Calculated properties

According to PBEsol, Sc3CuIn3Si2 (P-62m, hexagonal) has a second-order elastic constant C33 of 139.2 GPa, a second-order elastic constant C44 of 58.46 GPa, a Poisson's ratio from the Hill-averaged bulk and shear moduli of 0.285, a speed of sound (longitudinal, polycrystalline) of 5.069 km/s, a polycrystalline shear wave velocity of 2.777 km/s and a Debye temperature from elastic constants of 347.4 K.